Q: What does RPBE give for GeSi5 in P3m1, #156 (in the SnSi5 lattice)?
A: The computed smallest direct gap is 1.085 eV.

Q: What does PBEsol give for Be4CdSTe4 in Imm2, #44?
A: The computed smallest direct gap is 2.611 eV.

Q: What does SCAN give for ordered Rb0.6Na0.4Br in I4/mmm, #139 (6 GPa)?
A: The computed smallest direct gap is 5.017 eV.

Q: What does HSE06@PBE give for wurtzite lithium chloride (4 GPa)?
A: The computed smallest direct gap is 7.606 eV.
In experiments on LiCl (rock-salt, Fm-3m) at ambient pressure, the band gap is 9.5 eV (approximate).